Computed values

formula	symmetry	system	method	remark	result
an N vacancy in a stack of amorphous SiO2 between TiN(001) electrodes with 1.7 more O per nm²	-	in the electrode's outer plane at interface 1, at a site bonded to 5 Ti, 8.6×10¹³ per cm²	DFT (r2SCAN)	one site in one model; only its sign was checked against measurements	change in electron barrier height, ΔΦB,n (positive = higher EWF) -0.02 eV
the gas-phase insertion PtCl2(CO)2 + SiF2 → Pt(SiClF2)Cl(CO)2	-	-	r2SCAN-D4//ωB97X-D3(BJ)	the same calculation in ωB97M-V missed its lab check on transition metals' reaction enthalpies	molar reaction enthalpy ΔrH at T = 298 K -274.4 kJ mol⁻¹
elementary step cyclo[CH₂CH₂CH₂CHCH₂CH₂CHCH]* → 1,5-COD* + H* over Cu(111)	-	cod: 1,5-cyclooctadiene	RPBE//rev-vdW-DF2	-	Ea from the adsorbed reactant 0.38 eV
Si–N bond cleavage in Si(CH₃)₂(NH₂)-NHSiH₃ (a cluster model of SiCN) by HF together with H₃O⁺ in aqueous solution	-	reactants plus 3 explicit H2O, preformed etchant complex conc. 1 M, associative mechanism	ωB97M-V/SMD//B3LYP-D4	this method missed its lab check; ωB97M-V's Si-N barriers are far below those from measured etch rates	gas-phase electronic term ΔE‡_gas of the Gibbs energy of activation at 25 °C 27.2 kJ mol⁻¹; contribution of implicit solvation to the free energy of activation at 25 °C -7.1 kJ mol⁻¹; ZPE part of the Gibbs barrier (25 °C) 1.3 kJ mol⁻¹; ΔH_therm contribution to ΔG‡(25 °C) -5.1 kJ mol⁻¹; entropy correction (-TΔS) to the Gibbs activation energy at 25 °C 10.9 kJ mol⁻¹
elementary step TaBr₅* + AlI₂* → TaBr₄* + AlBrI₂* on Al-terminated Al₃Ta(110)	-	-	RPBE//rev-vdW-DF2	close to its periodic image, so may depend on the cell's size	Ea relative to separately adsorbed reactants 0.31 eV
tetragonal SrTiO3	I4/mcm	Cu on Ti's site, charge -1, spin 1, about C1 symmetry, nucleus: Sr with 12 O at 2.67 to 2.87 Å, 3.34 Å from the atom with the most spin, mean of 6 alike	PBEsol on HSE06 geometries	some of the distortion may be the host's own	⁸⁷Sr quadrupole coupling e²Qq/h -4.42 MHz; spin density integrated over the atom's Voronoi cell -0.002 electrons
the gas-phase dissociation SeHPh → SePh + H	-	-	B2GP-PLYP-D3(BJ)//ωB97X-D3(BJ)	not checked against measurements	bond dissociation energy (BDE) at 0 K 3.00 eV
H/Si(100)-(2×1) at 1 ML coverage (one H on each dimerized Si)	-	band of the symmetric Si-Cl stretch of Cl bonded to Si (mixed with the motion of the slab's own bonds; Si-Si stretch of Si bonded to three Cl and Si; one mode per cell) at the reacting site after the step Si-H* + SiCl4 → Si-SiCl3* + HCl, slab model with a cell area of 1.2 nm²	r2SCAN+rVV10	not checked against measurements; this method's intensities are noisy on Si and Ge, and weak ones by twofold or more; the product may have lower forms; less sure, as it couples to atoms that were held	infrared band strength per cell for out-of-plane polarisation 8.2 km/mol
H-passivated Al₀.₂₅Ga₀.₇₅N(0001), except at the reaction site	-	reaction CH3* + H* → CH4(g) (recombinative desorption) at two neighbouring top atoms (Ga-CH3 and Ga-H), fractional H surface coverage 0.75, slab supercell with 1.04 nm² surface area per side	transition-state theory on r2SCAN+rVV10	this method missed its lab check on barriers; one random arrangement of the alloy	log10[k(700 °C)/s⁻¹] 0.2; log10[k(900 °C)/s⁻¹] 2.4; log10[k(1100 °C)/s⁻¹] 3.9
a-Si₃N₄ surface bearing 4.3 NH₂ groups and 4.3 NH groups per nm²	-	reaction NH2* + EtSH → SEt* + NH3 (EtSH = ethanethiol), supercell area 1.16 nm², p_gas = 10 Pa	transition-state theory on optB88-vdW//r2SCAN+rVV10	r2SCAN+rVV10 missed its lab check on sticking probabilities; its edge-sharing tetrahedra may be unusually reactive; one patch of a glass that a learned potential made; the slab has a lower form	Arrhenius parameter Ea for the rate constant from the adsorbed state at 250 °C 1.14 eV; log10(k/s⁻¹) from the adsorbed state at 250 °C 0.8; lg(k_rev/s⁻¹), T = 250 °C 0.5; log10 of the probability of reaction per gas-surface collision at 250 °C -9.6
clean (0001) surface of ruthenium	-	reaction Ru(chd)(CO)3 → Ru(chd)(CO)2* + CO* (Ru(chd)(CO)3 = tricarbonyl(1,3-cyclohexadiene)ruthenium) at a full inhibitor layer of bis(dimethylamino)dimethylsilane (bound by SiMe2(NMe2)2 → SiC6H17N2* + ½ H2; 1.9 per nm²), 1.57 nm² periodic slab model	optB88-vdW//r2SCAN+rVV10	not checked against measurements; the inhibitors move aside, over an unknown barrier; the top may be a constrained point on the way into the layer	transition-state energy relative to the separated reactants 0.16 eV; ΔETS, inhibited minus uninhibited surface, each at its best site 3.39 eV
amorphous InGaZnO4 with 6.9 OH per nm²	-	reaction O-H* + O-ZrCl3* → (O)2ZrCl2* + HCl (later ligand exchange; following O-H* + ZrCl4 → O-ZrCl3* + HCl; the grafted Zr is bonded to one O and one OH of the surface), 1.16 nm² cell	r2SCAN+rVV10	not checked against measurements; one patch of a glass that a learned potential made	reaction energy to the separated products 1.53 eV